When Mg9W12(OH)2S24I4Cl12 (P3) is calculated with DFT (r2SCAN), the average volume per atom is 23.3 Å³ per atom.

We ran DFT (r2SCAN) on Ga2RhNiLa (1 1 2) (P4/nmm, #129) and found that its adsorption energy of the undissociated CH4 molecule with the r²SCAN meta-GGA is -0.23 eV.

We ran r²SCAN+rVV10 on HfTe (1 1 0) (I41md, #109) and found that its specific surface energy is 1.34 J/m^2.

We ran the RPA on formation and cohesion (on r²SCAN's orbitals) on Pt2Ta (Immm, #71) and found that its RPA formation energy is -0.80 eV per atom and its E_coh (RPA) is 7.21 eV per atom.

When Cs3KW2S8 (Pbcn) is calculated with HSE06+D3, the calculated Eg is 2.92 eV.

When La3Y2Ga3O12 (Ia-3d) is calculated with DFT (r2SCAN), the surface energy weighted by Wulff facet area fractions is 1.35 J/m^2, the flatness of the minimum-surface-energy crystal shape is 1, the elongation of the equilibrium crystal shape is 1, the sphericity of the Wulff shape is 0.94 and the formation energy of a 5 nm nanoparticle is -3.054 eV per atom.

When HgCu12Sr5Si6Se24 (C2, #5) is calculated with r²SCANh, the calculated Eg is 0.70 eV.

We ran DFT (r2SCAN) on GeNb3S6 (P63/mcm, #193) and found that its enthalpy of formation is -1.12 eV per atom.

When Zn8Mg3TlTe12 (0 0 1) (P1, #1) is calculated with DFT (r2SCAN), the specific surface energy is 0.29 J/m^2.

When Al8La7SrO24 (10-10) (Pm-3m, #221) is calculated with DFT (r2SCAN), the specific surface energy is 1.59 J/m^2.

When LiSr7Ir16O48 (Cm) is calculated with DFT (r2SCAN), the energy above the convex hull of competing phases is 32 meV per atom.

We ran DFT (r2SCAN) on interstitial H in LiB6C (Amm2) and found that its binding energy Eb of one inserted H atom is -1.41 eV, its volume change on inserting one H atom is 2.0 Å^3 and its net cell magnetic moment change ΔM for one added H atom is 1 μB.